Relaxed structures from a DFT study of interstitial H near the interface of Al2O3 on cation-terminated In0.5Ga0.5As(001)

They can include metastable forms and reference structures, such as a clean host or a free molecule. Learned potentials proposed many of the starting structures, and made any amorphous part.

A periodic cell (Al58As48Ga28H3In28O98, charge -1), relaxed in r2SCAN:
263
Lattice="11.849 0 0 0 11.7451 0 0.4268 0.5867 31.418" pbc="T T T"
In 0.464 0.141 0.038
In 6.526 5.614 0.011
Ga 9.102 3.141 0.094
O 7.849 10.578 0.101
Ga 2.648 3.328 0.216
In 11.461 6.588 0.266
In 6.151 0.077 0.467
Ga 8.971 9.279 0.81
Ga 2.924 9.214 0.86
As 4.383 4.746 1.519
As 7.662 1.826 1.669
As 10.265 4.718 1.664
As 7.538 7.471 1.733
As 1.689 1.684 1.815
As 1.568 7.492 1.82
As 10.54 10.791 1.86
As 4.439 10.657 2.027
In 0.06 3.23 3.118
In 5.928 3.281 3.078
Ga 9.033 0.374 3.222
Ga 3.118 6.102 3.184
Ga 8.891 6.091 3.235
In 6.015 8.969 3.276
In 0.081 9.133 3.293
Ga 3.012 0.37 3.395
As 1.699 4.654 4.631
As 7.645 10.552 4.624
As 4.467 1.817 4.724
As 10.322 1.85 4.714
As 7.531 4.645 4.69
As 4.347 7.608 4.733
As 10.305 7.59 4.668
As 1.686 10.561 4.782
In 6.044 0.257 6.13
In 0.103 6.144 6.11
Ga 8.968 9.09 6.129
In 11.898 0.323 6.164
Ga 3.046 3.238 6.159
Ga 8.932 3.243 6.178
In 5.987 6.15 6.17
Ga 3.032 9.099 6.219
As 7.598 1.745 7.638
As 1.679 1.771 7.629
As 4.391 4.69 7.644
As 10.333 4.703 7.611
As 1.655 7.619 7.639
As 7.592 7.645 7.616
As 4.424 10.572 7.634
As 10.313 10.562 7.613
Ga 3.042 0.293 9.087
Ga 8.966 0.28 9.096
In 5.997 3.22 9.105
In 11.913 3.225 9.101
Ga 3.029 6.157 9.089
Ga 8.976 6.178 9.068
In 5.993 9.092 9.115
In 11.896 9.095 9.096
As 7.614 4.716 10.54
As 1.651 10.575 10.543
As 10.332 1.741 10.575
As 4.394 1.758 10.571
As 1.652 4.723 10.557
As 4.399 7.589 10.565
As 10.328 7.606 10.578
As 7.601 10.562 10.562
In 6.039 0.32 12.032
Ga 3.017 3.257 11.996
Ga 8.979 3.257 12.012
Ga 2.984 9.052 11.97
Ga 8.944 9.07 12.02
In 11.93 0.283 12.073
In 6.033 6.159 12.06
In 11.931 6.16 12.092
As 4.371 10.526 13.345
As 7.618 1.838 13.488
As 1.632 1.868 13.49
As 4.415 4.666 13.485
As 7.629 7.611 13.547
As 10.311 10.507 13.479
As 10.328 4.685 13.552
As 1.647 7.665 13.561
Ga 3.05 0.3 14.732
Ga 8.987 0.309 14.87
Ga 3.063 6.143 14.928
In 5.975 9.157 14.872
In 5.953 3.199 15.032
In 11.869 3.244 15.119
Ga 9.033 6.164 15.086
In 11.73 8.966 15.082
As 1.565 10.713 16.147
As 4.512 1.426 16.331
As 7.482 10.754 16.272
As 4.496 7.584 16.373
As 10.351 1.592 16.51
As 7.661 4.546 16.512
As 1.823 4.652 16.475
As 10.415 7.408 16.734
Ga 2.917 9.133 17.364
Ga 8.775 9.071 17.44
Ga 3.099 2.837 17.654
In 6.412 6.416 17.779
In 0.434 0.484 17.995
Ga 8.857 2.817 18.03
In 6.163 0.34 18.247
O 1.58 8.069 18.154
O 7.362 8.152 18.327
In 1.252 6.064 18.586
O 1.676 2.055 18.66
O 7.897 1.435 18.93
O 4.281 3.415 18.947
O 2.846 10.137 19.012
H 9.595 3.689 19.078
O 8.765 10.122 19.079
O 4.515 0.775 19.606
O 3.234 6.118 19.596
Al 1.421 9.079 19.589
O 5.746 10.242 19.617
Al 7.232 9.267 19.71
Al 4.488 4.903 19.82
O 5.966 5.898 19.771
O 11.538 9.292 19.804
O 11.682 11.722 19.917
O 0.991 4.481 20.007
Al 10.21 10.595 20.078
Al 4.072 10.862 20.11
Al 1.268 2.775 20.223
O 12.017 6.923 20.531
Al 4.666 2.284 20.657
Al 8.016 1.52 20.765
O 6.465 2.572 20.763
O 11.504 2.449 20.866
O 2.388 8.468 20.951
O 9.599 0.477 21.077
O 7.255 8.191 21.149
Al 3.094 6.912 21.161
O 2.681 2.525 21.338
Al 11.107 8.32 21.324
O 4.536 4.065 21.357
Al 0.542 5.474 21.382
Al 6.226 6.721 21.354
O 9.652 9.537 21.391
Al 11.418 0.766 21.604
O 8.692 3.073 21.638
O 3.05 10.866 21.654
O 7.381 11.961 21.887
Al 10.404 3.274 22.014
Al 7.002 3.705 22.013
O 4.607 6.895 22.001
O 2.188 5.681 22.119
O 4.659 1.135 22.17
O 10.981 4.918 22.274
O 1.155 0.876 22.443
O 6.949 5.465 22.381
O 9.957 7.386 22.421
Al 2.929 0.785 22.47
Al 3.085 4.049 22.487
Al 8.552 8.556 22.459
O 0.397 9.099 22.49
Al 2.225 9.408 22.493
H 5.364 10.2 22.631
Al 5.866 11.702 22.729
Al 9.042 11.481 22.756
O 10.867 11.419 23.024
O 11.045 2.362 23.344
Al 10.25 6.053 23.514
O 6.496 2.965 23.554
O 1.578 3.758 23.587
O 2.948 8.099 23.578
O 8.552 9.991 23.629
O 4.21 4.682 23.739
Al 1.022 2.049 23.817
O 7.705 7.718 23.81
Al 11.852 10.23 23.825
O 8.884 1.166 23.874
Al 3.886 6.507 23.909
Al 7.146 6.099 24.13
O 1.794 10.275 24.137
O 2.855 1.404 24.209
O 8.912 5.205 24.254
O 11.751 6.388 24.433
O 6.27 12.111 24.434
Al 7.363 1.725 24.46
O 5.427 6.945 24.622
Al 5.428 3.896 24.707
Al 1.191 5.142 24.707
Al 10.317 1.678 24.915
Al 2.426 8.902 25.075
Al 8.22 8.966 25.081
O 2.639 5.983 25.216
O 11.022 9.56 25.232
O 12.102 1.41 25.256
O 6.781 4.828 25.329
O 6.416 9.54 25.444
O 9.494 7.572 25.566
Al 8.524 4.137 25.692
Al 11.421 7.781 25.715
Al 3.672 1.378 25.809
O 10.231 3.347 25.798
O 4.696 2.881 25.927
Al 5.435 8.157 25.893
Al 6.117 11.191 25.949
O 7.829 2.473 25.969
O 1.259 8.308 26.231
O 3.754 8.701 26.206
O 9.737 0.491 26.255
O 1.037 4.337 26.279
O 4.577 11.772 26.529
O 8.621 9.705 26.705
Al 10.302 10.502 26.705
Al 0.734 1.033 26.861
Al 2.676 5.15 26.978
O 4.478 5.434 27.04
O 11.156 6.561 27.05
O 2.403 1.436 27.071
Al 11.438 3.677 27.07
Al 9.394 6.631 27.051
O 6.574 7.481 27.118
O 12.071 11.171 27.089
O 8.744 5.024 27.247
Al 8.456 1.285 27.336
O 6.941 12.07 27.269
Al 4.858 3.735 27.648
Al 2.623 8.112 27.616
O 11.558 2.078 27.874
O 1.942 6.463 27.984
Al 7.663 8.808 28.04
O 3.06 3.764 28.109
Al 5.568 6.339 28.143
O 10.844 9.422 28.219
O 4.918 2.163 28.449
Al 12.137 6.202 28.434
Al 5.415 12.197 28.379
O 8.803 2.659 28.512
O 6.293 4.618 28.475
O 8.886 7.437 28.473
O 4.159 7.653 28.475
O 6.141 9.729 28.5
Al 12.209 10.411 28.641
Al 3.084 1.992 28.694
Al 8.016 4.219 28.708
O 11.752 4.497 28.673
O 1.969 9.556 28.704
O 9.22 12.038 28.805
O 3.723 11.945 29.138
Al 10.529 1.417 29.211
Al 10.016 8.449 29.464
Al 5.229 8.601 29.466
O 8.48 9.482 29.531
O 11.453 7.162 29.683
Al 8.03 11.134 29.745
O 11.732 11.78 29.726
O 6.178 7.117 29.774
Al 3.047 10.509 29.757
O 1.733 2.143 29.894
O 6.506 12.072 29.851
Al 0.636 3.537 29.991
O 8.336 4.74 30.434
O 10.886 2.68 30.56
O 4.221 9.454 30.609
H 4.126 3.321 30.652
O 1.467 4.657 31.059
O 10.483 8.795 31.189
O 2.15 10.813 31.245

A periodic cell (Al58As48Ga28H3In28O98, charge +1), relaxed in r2SCAN:
263
Lattice="11.849 0 0 0 11.7451 0 0.4268 0.5867 31.418" pbc="T T T"
In 6.499 5.61 -0.002
In 0.48 0.113 0.078
Ga 9.098 3.142 0.129
O 7.928 10.612 0.119
Ga 2.668 3.334 0.256
In 11.449 6.58 0.28
In 6.142 0.023 0.442
Ga 2.921 9.126 0.817
Ga 8.991 9.277 0.881
As 4.39 4.739 1.53
As 7.643 1.794 1.647
As 10.261 4.709 1.676
As 7.528 7.462 1.725
As 1.696 1.673 1.825
As 1.559 7.455 1.827
As 10.57 10.778 1.901
As 4.428 10.589 1.974
In 0.057 3.21 3.137
In 5.935 3.256 3.086
Ga 9.027 0.359 3.231
Ga 3.116 6.081 3.207
Ga 8.879 6.076 3.243
In 6.007 8.949 3.289
In 0.1 9.106 3.329
Ga 3.02 0.327 3.379
As 1.7 4.629 4.639
As 7.644 10.532 4.623
As 4.47 1.779 4.71
As 10.314 1.832 4.72
As 7.528 4.625 4.694
As 4.346 7.587 4.743
As 10.304 7.564 4.672
As 1.703 10.543 4.795
In 6.048 0.237 6.14
In 0.102 6.12 6.125
Ga 8.97 9.068 6.135
In 11.9 0.304 6.169
Ga 3.051 3.204 6.16
Ga 8.931 3.226 6.191
In 5.987 6.128 6.183
Ga 3.04 9.078 6.24
As 7.601 1.724 7.647
As 1.681 1.75 7.633
As 4.392 4.662 7.647
As 10.333 4.68 7.624
As 1.659 7.595 7.648
As 7.595 7.625 7.621
As 10.317 10.539 7.616
As 4.433 10.553 7.647
Ga 3.046 0.275 9.093
Ga 8.97 0.255 9.103
In 6.001 3.201 9.113
In 11.919 3.205 9.111
Ga 3.034 6.131 9.1
Ga 8.976 6.158 9.077
In 6.003 9.074 9.126
In 11.9 9.073 9.101
As 1.656 10.554 10.546
As 4.4 1.738 10.576
As 10.337 1.715 10.582
As 1.654 4.703 10.572
As 7.616 4.698 10.553
As 4.409 7.572 10.575
As 10.329 7.588 10.586
As 7.61 10.539 10.582
In 6.043 0.304 12.039
Ga 3.023 3.23 11.999
Ga 8.983 3.232 12.011
Ga 2.998 9.046 11.972
Ga 8.952 9.043 12.037
In 11.93 0.252 12.077
In 6.04 6.145 12.075
In 11.929 6.146 12.096
As 4.388 10.507 13.368
As 1.65 1.819 13.488
As 7.626 1.817 13.499
As 4.407 4.657 13.489
As 10.304 10.489 13.506
As 10.35 4.64 13.557
As 7.64 7.591 13.585
As 1.659 7.654 13.557
Ga 3.065 0.275 14.756
Ga 8.988 0.3 14.899
Ga 3.052 6.13 14.929
In 5.976 9.141 14.909
In 5.965 3.202 15.01
In 11.924 3.21 15.108
Ga 9.002 6.066 15.065
In 11.8 9.004 15.071
As 1.6 10.712 16.221
As 4.49 1.485 16.341
As 7.455 10.773 16.315
As 4.48 7.57 16.395
As 10.366 1.584 16.516
As 7.632 4.551 16.538
As 1.774 4.708 16.479
As 10.362 7.445 16.682
Ga 2.878 9.059 17.425
Ga 8.748 9.123 17.51
Ga 3.076 2.927 17.642
In 6.403 6.454 17.8
In 0.437 0.499 18.037
Ga 8.87 2.836 18.002
O 1.51 7.996 18.166
In 6.07 0.41 18.274
In 0.469 6.187 18.256
O 7.364 8.175 18.399
O 1.642 2.134 18.615
O 7.838 1.514 18.933
O 4.331 3.366 18.98
H 9.632 3.716 19.031
O 2.784 10.023 19.106
O 8.74 10.171 19.147
O 4.323 0.725 19.616
O 3.413 6.093 19.593
Al 1.329 8.96 19.609
O 5.707 10.266 19.677
O 0.786 4.663 19.752
Al 4.589 4.874 19.816
O 6.084 5.856 19.814
Al 7.202 9.32 19.753
O 11.475 9.347 19.846
O 11.677 11.768 19.972
Al 1.185 2.99 20.084
Al 10.19 10.664 20.134
Al 4.021 10.805 20.139
O 11.818 7.005 20.502
Al 4.37 2.27 20.587
Al 8.036 1.485 20.742
O 11.488 2.526 20.808
O 6.285 2.222 20.917
O 2.273 8.348 20.985
O 9.589 0.512 21.112
O 2.627 3 21.122
Al 3.172 6.882 21.082
Al 0.55 5.561 21.226
O 7.208 8.246 21.205
Al 10.995 8.366 21.349
O 4.791 4.076 21.425
Al 6.226 6.743 21.373
O 8.593 3.111 21.508
O 9.597 9.595 21.468
Al 11.447 0.869 21.617
O 3.193 10.651 21.803
Al 10.333 3.314 21.929
Al 6.752 3.705 21.882
O 7.358 11.95 21.929
O 2.18 5.713 22.043
O 4.62 7.01 22.097
O 4.313 1.239 22.188
O 11.048 4.928 22.191
O 7.036 5.448 22.302
O 1.266 0.976 22.377
Al 3.142 4.155 22.468
O 9.859 7.394 22.485
Al 8.476 8.584 22.507
O 0.315 9.077 22.538
Al 2.133 9.301 22.475
Al 5.997 1.127 22.6
Al 8.982 11.486 22.803
Al 2.877 12.129 22.815
O 10.857 11.495 23.051
O 11.052 2.377 23.261
O 6.523 2.766 23.38
Al 10.399 6.031 23.433
O 1.702 3.782 23.657
O 2.826 8.188 23.683
O 8.503 9.953 23.705
Al 1.078 2.099 23.791
O 4.245 4.898 23.771
O 7.49 7.655 23.835
Al 11.78 10.259 23.815
O 8.862 1.19 23.936
Al 7.558 5.908 23.929
Al 3.778 6.685 23.965
O 1.748 10.44 24.037
O 9.119 5.099 24.191
O 6.197 0.508 24.367
O 2.825 1.294 24.362
O 11.809 6.388 24.424
H 5.822 7.695 24.416
Al 7.371 1.813 24.584
Al 1.234 5.146 24.751
Al 10.362 1.668 24.874
O 5.089 7.354 24.97
Al 8.099 8.924 25.142
Al 2.366 9.149 25.108
O 12.135 1.449 25.229
Al 5.177 4.445 25.185
O 6.881 4.888 25.174
O 11.009 9.564 25.232
O 2.641 6.034 25.308
O 9.449 7.533 25.517
O 6.346 9.599 25.494
Al 8.65 4.13 25.716
Al 11.4 7.782 25.672
O 10.305 3.339 25.798
Al 6.125 11.297 25.845
Al 3.704 1.424 25.882
O 4.743 2.91 25.952
O 7.861 2.557 26.057
O 1.223 8.342 26.17
O 9.774 0.493 26.25
O 1.091 4.345 26.328
O 3.578 9.171 26.336
Al 5.284 8.534 26.51
O 4.624 11.83 26.571
O 8.631 9.677 26.708
Al 10.301 10.505 26.703
Al 0.766 1.042 26.844
O 4.65 5.279 26.779
Al 2.692 5.165 27.022
O 11.166 6.604 27.041
O 6.767 7.432 27.039
O 2.421 1.507 27.128
Al 11.488 3.664 27.1
Al 9.396 6.66 27.053
O 12.113 11.169 27.074
O 8.796 5.03 27.248
O 6.981 12.087 27.215
Al 8.511 1.268 27.352
Al 2.512 8.19 27.526
Al 4.914 3.634 27.712
O 11.59 2.069 27.874
Al 5.772 6.238 27.956
O 1.969 6.513 28.005
O 4.305 7.585 28.007
Al 7.704 8.774 28.016
O 3.175 3.848 28.174
O 5.975 9.52 28.186
O 10.8 9.479 28.246
Al 5.419 12.147 28.345
O 6.37 4.545 28.381
Al 12.141 6.229 28.441
O 4.94 2.111 28.527
O 8.9 2.641 28.527
O 8.925 7.43 28.506
Al 8.101 4.19 28.716
O 11.786 4.515 28.685
O 1.915 9.522 28.711
Al 12.188 10.442 28.656
Al 3.097 1.98 28.771
O 9.265 12.03 28.804
O 3.72 11.903 29.128
Al 10.554 1.451 29.228
Al 5.159 8.452 29.338
Al 10.014 8.463 29.491
O 8.363 9.466 29.523
O 6.082 6.987 29.672
O 11.471 7.2 29.682
Al 3.024 10.472 29.732
O 11.751 11.805 29.739
Al 8.12 11.146 29.79
O 6.502 11.89 29.804
O 1.737 2.167 29.913
Al 0.642 3.56 30.044
O 8.338 4.732 30.424
O 4.152 9.288 30.471
O 10.899 2.705 30.574
H 4.119 3.29 30.677
O 1.496 4.685 31.076
O 10.458 8.81 31.194
O 2.169 10.776 31.231

A periodic cell (Al58As48Ga28H3In28O98, net moment 1 μB), relaxed in r2SCAN:
263
Lattice="11.849 0 0 0 11.7451 0 0.4268 0.5867 31.418" pbc="T T T"
In 6.539 5.632 0.019
In 0.478 0.113 0.062
Ga 9.108 3.136 0.099
O 7.892 10.597 0.132
Ga 2.676 3.313 0.243
In 11.443 6.608 0.274
In 6.148 0.065 0.458
Ga 2.926 9.172 0.86
Ga 8.99 9.279 0.853
As 4.399 4.745 1.518
As 7.665 1.814 1.66
As 10.273 4.714 1.662
As 7.551 7.471 1.748
As 1.698 1.67 1.828
As 1.564 7.47 1.831
As 10.566 10.782 1.887
As 4.441 10.633 2.009
In 0.069 3.223 3.123
In 5.942 3.274 3.08
Ga 9.041 0.37 3.227
Ga 3.124 6.087 3.192
Ga 8.903 6.078 3.246
In 6.02 8.968 3.287
In 0.102 9.119 3.32
Ga 3.026 0.353 3.398
As 1.71 4.64 4.636
As 7.658 10.545 4.628
As 4.482 1.803 4.721
As 10.33 1.844 4.717
As 7.541 4.634 4.696
As 4.355 7.596 4.735
As 10.317 7.575 4.678
As 1.707 10.552 4.796
In 6.058 0.25 6.136
In 0.117 6.13 6.121
Ga 8.98 9.079 6.135
In 11.91 0.316 6.167
Ga 3.06 3.223 6.161
Ga 8.943 3.233 6.187
In 5.997 6.141 6.175
Ga 3.049 9.085 6.232
As 7.613 1.733 7.647
As 1.692 1.761 7.631
As 4.404 4.678 7.646
As 10.345 4.69 7.62
As 1.672 7.604 7.647
As 7.604 7.634 7.62
As 4.442 10.562 7.641
As 10.327 10.551 7.615
Ga 3.056 0.284 9.088
Ga 8.98 0.264 9.102
In 6.012 3.212 9.108
In 11.929 3.214 9.107
Ga 3.046 6.142 9.098
Ga 8.986 6.167 9.072
In 6.012 9.084 9.121
In 11.912 9.083 9.096
As 7.626 4.707 10.549
As 1.666 10.564 10.542
As 4.41 1.747 10.57
As 10.347 1.725 10.578
As 1.665 4.711 10.567
As 4.421 7.58 10.573
As 10.341 7.596 10.579
As 7.62 10.546 10.578
In 6.052 0.312 12.032
Ga 3.033 3.238 11.995
Ga 8.993 3.241 12.008
Ga 8.964 9.05 12.031
Ga 3.007 9.052 11.966
In 11.94 0.261 12.075
In 6.049 6.151 12.075
In 11.94 6.153 12.092
As 4.397 10.513 13.356
As 1.658 1.83 13.482
As 7.633 1.826 13.49
As 4.415 4.663 13.486
As 10.317 10.493 13.499
As 10.36 4.649 13.55
As 7.655 7.597 13.577
As 1.67 7.659 13.551
Ga 3.076 0.283 14.743
Ga 8.995 0.304 14.887
Ga 3.056 6.132 14.93
In 5.989 9.149 14.896
In 5.971 3.204 15.011
In 11.935 3.226 15.109
Ga 9.019 6.076 15.065
In 11.809 9.003 15.07
As 1.613 10.714 16.204
As 4.501 1.477 16.329
As 7.465 10.778 16.302
As 4.502 7.571 16.378
As 10.373 1.588 16.496
As 7.648 4.552 16.527
As 1.775 4.723 16.486
As 10.382 7.446 16.682
Ga 2.906 9.065 17.401
Ga 8.764 9.127 17.492
Ga 3.078 2.921 17.623
In 6.423 6.456 17.792
In 0.435 0.493 18.017
Ga 8.885 2.831 18.002
O 1.532 8.015 18.145
In 6.093 0.406 18.279
In 0.501 6.2 18.305
O 7.385 8.177 18.384
O 1.63 2.135 18.579
O 7.864 1.505 18.923
O 4.35 3.341 18.936
H 9.654 3.718 19.016
O 2.83 10.032 19.08
O 8.763 10.179 19.117
O 3.388 6.031 19.503
O 4.348 0.712 19.593
Al 1.372 9 19.582
O 5.744 10.263 19.668
O 0.75 4.635 19.761
Al 4.598 4.847 19.779
O 6.089 5.84 19.786
Al 7.238 9.31 19.755
O 11.521 9.348 19.831
O 11.683 11.775 19.951
Al 1.174 2.966 20.067
Al 10.212 10.654 20.122
Al 4.057 10.798 20.138
O 11.811 6.968 20.466
Al 4.399 2.255 20.571
Al 8.039 1.486 20.744
O 11.49 2.513 20.816
O 6.299 2.212 20.893
O 2.287 8.326 20.941
Al 3.125 6.822 20.99
O 9.604 0.503 21.111
O 2.625 2.938 21.083
Al 0.487 5.523 21.246
O 7.227 8.217 21.187
Al 11.032 8.351 21.332
O 4.78 4.034 21.368
Al 6.228 6.722 21.354
O 9.617 9.555 21.409
O 8.593 3.107 21.498
Al 11.453 0.856 21.628
O 3.196 10.632 21.78
Al 10.323 3.295 21.941
Al 6.734 3.697 21.905
O 7.375 11.934 21.916
O 2.153 5.669 21.988
O 4.58 6.937 21.979
O 4.331 1.202 22.167
O 10.989 4.918 22.23
O 1.276 0.935 22.384
Al 3.099 4.086 22.43
O 6.955 5.448 22.355
O 9.924 7.401 22.466
Al 8.523 8.563 22.491
O 0.364 9.057 22.52
Al 2.18 9.254 22.462
Al 6.011 1.088 22.608
Al 9.01 11.5 22.802
Al 2.898 12.112 22.814
H 5.528 9.839 22.921
O 10.892 11.45 23.026
O 11.039 2.327 23.248
O 6.545 2.702 23.355
Al 10.307 6.038 23.486
O 1.636 3.753 23.603
O 2.907 8.103 23.627
O 4.19 4.754 23.693
O 8.579 9.973 23.667
Al 1.07 2.066 23.789
Al 3.837 6.564 23.798
O 7.634 7.696 23.828
Al 11.834 10.23 23.814
O 8.863 1.175 23.947
Al 7.295 5.997 24.043
O 1.82 10.338 24.063
O 8.977 5.183 24.237
O 6.198 0.467 24.378
O 2.826 1.289 24.355
O 11.783 6.365 24.436
Al 7.358 1.786 24.599
Al 1.213 5.112 24.725
O 5.315 6.816 24.724
Al 10.341 1.68 24.896
Al 8.207 8.943 25.094
Al 2.431 8.985 25.091
O 12.119 1.451 25.231
Al 5.067 4.643 25.237
O 6.826 4.786 25.245
O 2.661 5.945 25.248
O 11.047 9.557 25.234
O 6.384 9.547 25.394
O 9.5 7.566 25.552
Al 8.563 4.144 25.707
Al 11.431 7.771 25.702
O 10.264 3.359 25.78
Al 3.72 1.458 25.881
Al 5.424 8.159 25.89
Al 6.104 11.228 25.853
O 4.656 3.021 25.963
O 7.855 2.522 26.068
O 1.273 8.316 26.209
O 3.756 8.757 26.212
O 9.774 0.498 26.27
O 1.063 4.304 26.306
O 4.597 11.8 26.54
O 8.617 9.7 26.694
Al 10.311 10.506 26.697
Al 0.766 1.047 26.839
O 4.561 5.356 26.899
Al 2.648 5.105 27.017
O 11.167 6.566 27.05
O 2.421 1.488 27.122
Al 11.446 3.665 27.088
Al 9.402 6.65 27.055
O 6.596 7.47 27.079
O 12.121 11.173 27.062
O 6.971 12.05 27.206
O 8.749 5.04 27.254
Al 8.485 1.274 27.365
Al 2.625 8.095 27.594
Al 4.885 3.659 27.734
O 11.575 2.067 27.868
O 1.944 6.452 27.98
Al 7.65 8.836 28.032
Al 5.624 6.329 28.124
O 3.131 3.809 28.206
O 10.841 9.449 28.21
Al 12.133 6.205 28.448
O 4.189 7.557 28.405
O 6.073 9.708 28.438
Al 5.438 12.1 28.356
O 4.94 2.088 28.469
O 8.829 2.661 28.538
O 6.294 4.61 28.473
O 8.884 7.461 28.465
Al 12.231 10.413 28.62
Al 8.039 4.215 28.72
O 11.772 4.493 28.685
O 1.98 9.522 28.687
Al 3.106 1.952 28.757
O 9.256 12.044 28.817
O 3.732 11.899 29.147
Al 10.576 1.411 29.226
Al 5.211 8.562 29.43
Al 10.009 8.473 29.46
O 8.452 9.498 29.52
O 6.205 7.111 29.744
O 11.453 7.183 29.679
O 11.768 11.771 29.719
Al 3.042 10.47 29.763
Al 8.094 11.157 29.789
O 6.537 12.023 29.833
O 1.741 2.131 29.916
Al 0.656 3.535 30.02
O 8.343 4.748 30.435
O 10.909 2.676 30.569
O 4.196 9.377 30.586
H 4.144 3.256 30.69
O 1.504 4.652 31.068
O 10.471 8.811 31.181
O 2.151 10.776 31.248
